Crystal & Symmetry & Case & Theory & Result \\
\hline
δ-Pd$_2$Al$_3$ & P-3m1, no. 164 & pressure: 3 GPa & PBEsol & lowest Γ-point phonon frequency excluding acoustic modes (imaginary reported as negative) 153.2 cm-1 \\
HfZrMoCu & P4mm & - & HSE06 & lowest Γ-point phonon frequency excluding acoustic modes (imaginary reported as negative) 72.33 cm-1 \\
YZrN$_2$ & P4/mmm, no. 123 & - & PBEsol & lowest Γ-point phonon frequency excluding acoustic modes (imaginary reported as negative) 202.5 cm-1; basal-plane ρ$_e$-ph at 300 K 16.06 μΩ cm; ρ$_c$ (phonon-limited, 300 K) 14.94 μΩ cm; electron-phonon coupling constant λ 0.504; average distance an electron travels between collisions at 300 K 7.848 nm \\
Cs2KZrOBr5 & I4mm & - & PBEsol & lowest Γ-point phonon frequency excluding acoustic modes (imaginary reported as negative) -32.00 cm-1; ⟨ε$_∞$⟩ 3.114; static refractive index n(0) averaged over directions 1.765; extraordinary minus ordinary refractive index -0.044 \\
SiC & Imm2, no. 44 & - & GFN1-xTB (tight binding) & lowest Γ-point phonon frequency excluding acoustic modes (imaginary reported as negative) 251.6 cm-1 \\
Sr2Zn4AlInSi2 & C2 & - & r2SCAN & lowest Γ-point phonon frequency excluding acoustic modes (imaginary reported as negative) 85.92 cm-1 \\
Ni$_4$AuGa$_3$ & P4/mmm, no. 123 & - & PBEsol & lowest Γ-point phonon frequency excluding acoustic modes (imaginary reported as negative) 80.72 cm-1; basal-plane ρ$_e$-ph at 300 K 16.27 μΩ cm; ρ$_c$ (phonon-limited, 300 K) 17.49 μΩ cm; electron-phonon coupling constant λ 0.352; average distance an electron travels between collisions at 300 K 6.049 nm \\
MgZnPb2As4 & I-4 & +2.4% uniaxial strain along [100] & vdW-DF3-opt1 & lowest Γ-point phonon frequency excluding acoustic modes (imaginary reported as negative) 41.42 cm-1 \\